DFT results

[PBE+D3(BJ)] MoReS₂Se₂ (Cm): cell volume per atom = 18.3 Å³ per atom
[DFT (PBEsol)] MgCdZn₂O₄ (Pm), In at the Zn position (site 2 of 2), x_In = 12.5%: cell parameter a = 5.424 angstrom, unit-cell edge length b = 3.337 angstrom, c = 5.826 angstrom, doped-site bond distance d_avg, averaged over the 4 nearest neighbours = 2.084 angstrom, lattice volume change on a per-atom basis = 2.429 %